Calculated properties

MoN (space group Pnma), substitutional lanthanum on the molybdenum site (La_Mo), rich limits set by the pure elements or spontaneous vacancies, ignoring other compounds by optB86b-vdW on r2SCAN geometries (remark: not checked against measurements; the perfect host can distort, which makes this less sure) → solution energy of La under Mo-rich conditions, relative to bulk La 1.68 eV, solution energy of La under N-rich conditions, relative to bulk La 0.60 eV
Au on Ru's site in amorphous Ru50Ti50, mean over sites by DFT-r2SCAN (remark: not checked against measurements; a learned potential made the glass; some hops differ from the host atom's; sites were chosen for an easy hop of the host's atom) → solute–vacancy binding energy for an adjacent Ru vacancy (positive = attraction) 0.18 eV
Hf(NMe2)4 adsorbed on bare WC(0001), ending in W, coverage 1.14 per nm², intact by rev-vdW-DF2 (remark: the same calculation in r2SCAN+rVV10 missed its lab check; at best metastable, as a reacted form is lower in r2SCAN+rVV10) → adsorption energy, negative when adsorption is favourable -3.63 eV
aluminum-doped Zn₂SnO₄ (P₄₁₂₂) with Al substituting on 3.12% of Zn sites (7.7×10²⁰ cm⁻³), periodic array of neutral dopants, site beside 6 O, at the undoped r2SCAN lattice, no spin-orbit coupling by LAK on r2SCAN geometries (remark: not checked against measurements) → penetration of the Fermi level into the rigid conduction band of the undoped host filled with as many electrons 0.945 eV, g(EF) of the undoped host in the rigid-band model at equal electron concentration 1.5e+21 per eV per cm³